Calculated properties

HSE06 run on beta-silicon nitride in P6₃/m, chromium substituting for silicon (CrSi), charge -1, spin 3/2, about Cs symmetry, nucleus: Cr with 4 N at 1.89 to 1.91 Å, part of the defect and with the most spin (remark: transition-metal guests' couplings missed their lab check; the orbital term is left out, and may be large) finished: weakest principal component of the chromium-53 hyperfine interaction = 16.1 MHz, intermediate-magnitude principal HFCC Aii(⁵³Cr) = 17.9 MHz, ⁵³Cr A-tensor principal component of largest magnitude = 33.8 MHz, core-polarization correction to the Fermi-contact hyperfine coupling of chromium-53 = 49.8 MHz
HSE06 run on bixbyite indium oxide in Ia-3, chromium substituting for indium (CrIn), charge +1, spin 1, on the In site with 6 O at a mean 2.19 Å, about C2 symmetry, nucleus: Cr with 6 O at 1.90 to 2.12 Å, part of the defect and with the most spin (remark: transition-metal guests' couplings missed their lab check; the orbital term is left out, and may be large) finished: weakest principal component of the chromium-53 hyperfine interaction = 13.4 MHz, intermediate-magnitude principal HFCC Aii(⁵³Cr) = 31.0 MHz, ⁵³Cr A-tensor principal component of largest magnitude = 38.6 MHz, core-polarization correction to the Fermi-contact hyperfine coupling of chromium-53 = 59.4 MHz
HSE06 run on InGaZnO4 in P2/m, Cr on Ga's site, Ga and Zn ordered in rows, charge 0, spin 3/2, about Cs symmetry, nucleus: Cr with 5 O at 1.90 to 2.04 Å, part of the defect and with the most spin (remark: transition-metal guests' couplings missed their lab check; the orbital term is left out, and may be large) finished: weakest principal component of the chromium-53 hyperfine interaction = 26.7 MHz, intermediate-magnitude principal HFCC Aii(⁵³Cr) = 27.2 MHz, ⁵³Cr A-tensor principal component of largest magnitude = 32.8 MHz, core-polarization correction to the Fermi-contact hyperfine coupling of chromium-53 = 53.4 MHz
HSE06 run on c-silicon, substitutional boron impurity complexed with chromium in an interstitial position (B_{Si}–Crᵢ), charge +1, spin 2, about Cs symmetry, nucleus: Cr with 1 B at 2.23 Å and 9 Si at 2.47 to 2.82 Å, part of the defect and with the most spin (remark: transition-metal guests' couplings missed their lab check; the orbital term is left out, and may be large) finished: weakest principal component of the chromium-53 hyperfine interaction = 13.6 MHz, intermediate-magnitude principal HFCC Aii(⁵³Cr) = 13.9 MHz, ⁵³Cr A-tensor principal component of largest magnitude = 25.6 MHz, core-polarization correction to the Fermi-contact hyperfine coupling of chromium-53 = 46.5 MHz